First-principles data

Task: estimate the HSEsol result for Ge substituting for Si in CaMnFeSi2 (I-4m2) (10% Ge) (remark: doubtful: the cell isn't fully relaxed).
Answer: DOS near EF (about ±0.4 eV) 0.355 states/eV per atom, spin polarization ratio near the Fermi energy -11.30 %, total magnetization of the cell 33.82 μB and maximum site-projected spin moment 3.942 μB

Q: What does SG4 give for the (010) surface plane of Nb2CoSi2 (C2/m) (7.3 Å thick film) (remark: doubtful: it includes the strain energy of another functional's geometry)?
A: The surface energy is 3.1 J m⁻².

Task: estimate the DFT-PBEsol result for a neutral Rh vacancy defect in TiRhAs (P31m) (relative to the pure elements, supercell of 27 atoms).
Answer: energy of formation 1.4 eV

Task: estimate the hybrid DFT (HSE06) result for the (110) surface plane of TiRu2Pt2Al3 (P4mm) (8.7 Å thick film).
Answer: computed VBM–CBM gap 0.0 eV

Q: What does DFT-PBEsol give for a neutral Pt vacancy in Sr3Pt4Zn4 (I-42m) (33-atom cell, from the pure elements)?
A: The energy of formation is 1.2 eV.

Task: estimate the MACE-MPA-0 (machine-learned potential) result for ScTaAu8 (P4/m).
Answer: bulk modulus B0 149 GPa

Q: What does DFT (LDA) give for a neutral Ca vacancy defect in beta-CaB2H8 (P4_2/m) (44 atoms per supercell)?
A: The total magnetization of the cell is 2 μB and the maximum site-projected spin moment is 0.235 μB.

Task: estimate the WC result for the (010) surface plane of Pd5Se (C2/m) (10.8 Å thick film).
Answer: computed VBM–CBM gap 0.0 eV

Task: estimate the r²SCAN+SOC result for Ag incorporated on the Pt sublattice in CaPtP (P-6m2) (25% Ag doping).
Answer: DOS near EF (about ±0.4 eV) 0.333 states/eV per atom

Task: estimate the EAM (force field) result for CoCu (R-3m).
Answer: elastic stiffness constant C44 47.68 GPa and ν (Hill average) 0.330

Q: What does mBEEF give for the (110) surface plane of YMoN3 (P2_1/m) (11.9 Å thick film) (remark: doubtful: it includes the strain energy of another functional's geometry)?
A: The surface energy is 0.8 J m⁻².

Task: estimate the DD-r²SCANH result for Sc2InAl3N6 (Pmm2).
Answer: computed largest Eg near the Fermi energy 2.714 eV and computed E_LUMO − E_HOMO 2.714 eV

Task: estimate the AM05 result for a neutral Sc interstitial in Sc2S3 (R-3) (30-atom cell) (remark: doubtful).
Answer: total magnetization of the cell 0.102 μB and maximum site-projected spin moment 0.019 μB

Q: What does vdW-DF2 give for Fe substituting for In (site 1 of 3) in In7Te10 (R32) (1 in 14)?
A: The total magnetization of the cell is 5 μB and the maximum site-projected spin moment is 3.535 μB.

Task: estimate the DFT (r2SCAN) result for neutral O at an interstitial site in TaZn7 (Fm-3m) (32 atoms per supercell).
Answer: maximum host-atom displacement Δr_max 0.164 Å

Q: What does DFT (r2SCAN) give for a neutral Fe-on-Ti antisite (site 3 of 3) in Ti5FeN6 (C2/m) (36-atom cell, from the pure elements) (remark: not the ground state)?
A: The energy of formation is 3.9 eV.

Task: estimate the r²SCAN+rVV10 result for Rh incorporated on the Co sublattice in Heusler TiCo2Al (1 out of 16) (remark: doubtful: the average over energy may be far from the value at the Fermi level itself, and can even change the other way).
Answer: spin polarization ratio near the Fermi energy 84.91 %

Task: estimate the DFT (LDA) result for GeSSe (P2_1/c).
Answer: effective mass of electrons 0.77 m₀

Q: What does r²SCAN+D3(BJ) give for As incorporated on the S sublattice (site 4 of 5) in ZrMo3S5Te3 (P3m1) (1 out of 20) (remark: doubtful)?
A: The total magnetization of the cell is 1.935 μB.

Task: estimate the DFT-PBEsol result for Mn2Rh3Sb (P-3m1).
Answer: elastic stiffness constant C13 129.0 GPa, elastic stiffness constant C33 333.8 GPa, elastic stiffness constant C44 37.33 GPa, maximum site-projected spin moment 3.804 μB, ν (Hill average) 0.415 and polycrystalline longitudinal elastic wave velocity vl 4.868 km s⁻¹

Q: What does DFT (LDA) give for Ni incorporated on the Si sublattice in Sc3Si2 (P4/mbm) (1 out of 12) (remark: doubtful: it includes the strain energy of another functional's geometry)?
A: The ΔE_sub is 1.1 eV.

Task: estimate the DFT-PBEsol result for the (110) surface of Ta8Cr (I4/mmm) (13.8 Å film).
Answer: DOS near EF (about ±0.2 eV) 1.279 states/eV per atom

Q: What does SevenNet-l3i5 (machine-learned potential) give for Ta3Au2 (I4/mmm)?
A: The bulk modulus B0 is 183 GPa.

Task: estimate the hybrid DFT (HSE06) result for a neutral O vacancy defect (site 4 of 5) in YAgW2O8 (C2/m) (relative to the pure elements, supercell of 24 atoms) (remark: doubtful: it includes the strain energy of another functional's geometry).
Answer: energy of formation 5.2 eV